DFT results

compound & symmetry & system & method & computed minimum direct energy gap [eV] \\
\hline
half-Heusler TiPtGe & F-43m, no. 216 & -3% equibiaxial strain in (110) & HSE06 hybrid DFT & 2.407 \\